Calculated properties

tungsten diphosphide (Cmc2_1), +3.6% shear strain between [010] and [001]
functional: optB88-vdW
density of states within about 0.2 eV of the Fermi level: 0.181 states/eV per atom

TiMo2Al (Fm-3m)
functional: r2SCAN meta-GGA
density of states within about 0.2 eV of the Fermi level: 1.394 states/eV per atom
mean Fermi velocity: 3.203 10⁵ m/s

rock-salt yttrium monoarsenide (Fm-3m)
functional: PW91
density of states within about 0.2 eV of the Fermi level: 0.106 states/eV per atom

gold tin antimonide (Au4SnSb) (R3), at 8 GPa
functional: r2SCAN meta-GGA
density of states within about 0.2 eV of the Fermi level: 0.315 states/eV per atom